ZrSr6O8 (Fm-3m, cubic), holes
functional: r2SCAN + SOC
Seebeck coefficient at 900 K (doping 1e+18 per cm³): 890 μV/K
Seebeck coefficient at 900 K (doping 1e+19 per cm³): 692 μV/K
Seebeck coefficient at 900 K (doping 1e+20 per cm³): 494 μV/K
Seebeck coefficient at 900 K (doping 1e+21 per cm³): 297 μV/K

Mg6Se5S (C2/m), holes
functional: r2SCAN + SOC
Seebeck coefficient at 900 K (doping 1e+18 per cm³): 736 μV/K
Seebeck coefficient at 900 K (doping 1e+19 per cm³): 538 μV/K
Seebeck coefficient at 900 K (doping 1e+20 per cm³): 342 μV/K
Seebeck coefficient at 900 K (doping 1e+21 per cm³): 161 μV/K

GaH6B (C2/c, monoclinic), holes
functional: r2SCAN + SOC
Seebeck coefficient at 300 K (doping 1e+18 per cm³): 603 μV/K
Seebeck coefficient at 300 K (doping 1e+19 per cm³): 406 μV/K
Seebeck coefficient at 300 K (doping 1e+20 per cm³): 218 μV/K
Seebeck coefficient at 300 K (doping 1e+21 per cm³): 77 μV/K

Mg8ZnN6 (P63/mcm), electrons
functional: HSE06 + SOC
Seebeck coefficient at 300 K (doping 1e+18 per cm³): -289 μV/K
Seebeck coefficient at 300 K (doping 1e+19 per cm³): -117 μV/K
Seebeck coefficient at 300 K (doping 1e+20 per cm³): -30 μV/K

WTlBr6 (C2/c, monoclinic)
functional: r2SCAN+U+rVV10
volume: 31.6 Å³/atom

spinel Sn3N4 (Fd-3m)
functional: r²SCAN
vibrational free energy (50 K): 71 meV/atom
vibrational free energy (100 K): 70 meV/atom
vibrational free energy (200 K): 62 meV/atom
vibrational free energy (298 K): 47 meV/atom
vibrational free energy (600 K): -34 meV/atom
vibrational free energy (1000 K): -195 meV/atom

Cu4KSe3 (P4/mmm, tetragonal)
functional: r²SCAN
plasma energy (a): 2.6 eV
plasma energy (c): 1.2 eV

BaBi2O4 (C2/m), electrons
functional: HSE06 + SOC
highest power factor over relaxation time (300 K): 10 ×10¹⁰ W/(m K² s)
highest power factor over relaxation time (600 K): 22 ×10¹⁰ W/(m K² s)
highest power factor over relaxation time (900 K): 30 ×10¹⁰ W/(m K² s)

V2Mg2BaO8 (R-3, rhombohedral), at 300 K
functional: r²SCAN
lattice thermal conductivity within one 100 nm grain (a): 3.5 W/(m K)
lattice thermal conductivity within one 100 nm grain (b): 3.5 W/(m K)
lattice thermal conductivity within one 100 nm grain (c): 1.4 W/(m K)

chalcopyrite AlAgSe2 (I-42d, tetragonal)
functional: r²SCAN
band edge's slope at 300 K (valence edge at a fixed lattice): 0.12 meV/K
band edge's zero point shift (valence edge at a fixed lattice): 45 meV
band edge's shift at 300 K (valence edge at a fixed lattice): 61 meV

IrS2 (Pnma, orthorhombic), at 300 K
functional: r²SCAN
lattice thermal conductivity: 25 W/(m K)
isotopically pure lattice thermal conductivity: 25 W/(m K)
lattice thermal conductivity in 100 nm grains: 12 W/(m K)
lattice thermal diffusivity: 12 mm²/s
isochoric heat capacity: 2.10 MJ/(m³ K)
heat capacity weighted anharmonic linewidth percent of frequency: 0.37

Fr3V2Br9 (P63/mmc)
functional: r2SCAN+U+rVV10
isochoric specific heat at 298 K: 0.227 J/(g K)